DFT results

## PtPdF8 [C2]
r2SCAN meta-GGA results
net magnetic moment μ: 0.0 μ_B/atom

## LaCoO3 (lanthanum cobalt oxide) [C2/c]
r2SCAN+U results
net magnetic moment μ: 0.0 μ_B/atom
experiment: LaCoO3 (phase not stated): saturation moment per atom 0.14 μB (film, 10 K, epitaxially strained on LSAT(111))

## CdHgLa [P6_3/mmc]
DFT (PBEsol) results
net magnetic moment μ: 0.0 μ_B/atom

## CsLa2Br4Cl [I4/mcm]
HSE06+D3 results
net magnetic moment μ: 0.0 μ_B/atom

## matlockite-type lead bromofluoride
DFT (PBE) results
net magnetic moment μ: 0.0 μ_B/atom

## BeHgF4 [I4_1/amd]
r2SCAN+rVV10 results
net magnetic moment μ: 0.0 μ_B/atom

## Mn3F8 [P2]
r2SCAN+U results
net magnetic moment μ: 1.2 μ_B/atom

## CaCO3 (calcium carbonate) [P2_1]
r2SCAN meta-GGA results
net magnetic moment μ: 0.0 μ_B/atom

## AsTeBr [P3m1]
r2SCAN+rVV10 results
net magnetic moment μ: 0.0 μ_B/atom

## NiCaSi2O6 clinopyroxene
DFT (PBE) results
net magnetic moment μ: 0.0 μ_B/atom

## MoRb3I3Br3 [R3c]
r2SCAN+rVV10 results
net magnetic moment μ: 0.0 μ_B/atom

## LuTaO4 [P21]
r2SCANh results
net magnetic moment μ: 0.0 μ_B/atom

## Mn2NiPN4 [Cm]
r2SCAN meta-GGA results
net magnetic moment μ: 0.0 μ_B/atom

## W2BaK2O8 [R-3m]
r2SCAN meta-GGA results
net magnetic moment μ: 0.0 μ_B/atom

## CoBa4O5 [P4/nmm]
r2SCAN+U results
net magnetic moment μ: 0.3 μ_B/atom

## CoKCs2Cl6 [Fm-3m]
DFT (PBE) results
net magnetic moment μ: 0.0 μ_B/atom